Calculated properties

PtCu4, (001)-cut slab, thickness ≈ 7 Å, Ag substituted for the outermost Cu; HSEsol; density of states within about 0.2 eV of the Fermi level: 0.266 states/eV per atom
Ru5Co3 [P3m1]; r2SCAN meta-GGA (remark: doubtful); shear modulus (Hill average): 139.4 GPa; Young's modulus (Hill average): 357.6 GPa; elastic constant C11: 484.4 GPa; elastic constant C12: 198.0 GPa; elastic constant C13: 155.1 GPa; elastic constant C33: 483.4 GPa
Li2ZnHfS4 [P-42m, no. 111]; r2SCAN meta-GGA; elastic constant C44: 20.02 GPa; highest zone-centre vibration of the computed cell: 378.1 cm⁻¹; Poisson's ratio (Hill average): 0.332; longitudinal speed of sound in a polycrystal: 4.232 km/s; transverse speed of sound in a polycrystal: 2.125 km/s; elastic Debye temperature: 255.2 K
laitakarite (Bi4Se3), Lu at the Bi position (LuBi) (3-fold site), 1 in every 16 substituted; DFT-LDA (remark: doubtful: it includes the strain energy of another functional's geometry); substitution energy: -0.77 eV
Sc2Hf2N3 [P-1, no. 2]; r2SCAN meta-GGA; density of states within about 0.4 eV of the Fermi level: 0.309 states/eV per atom
HfZr2Ru3 [P-3m1], (10-10) surface, 7.9 Å film; GGA-PBEsol; density of states within about 0.2 eV of the Fermi level: 0.571 states/eV per atom
(11-20) TlMnAsI6 surface [P312, no. 149], 3.7 Å thick film; r2SCAN meta-GGA; net magnetic moment: 0.56 μB/atom
BaLaRu2Ge2 [P4mm, no. 99]; OFR2; density of states within about 0.4 eV of the Fermi level: 0.649 states/eV per atom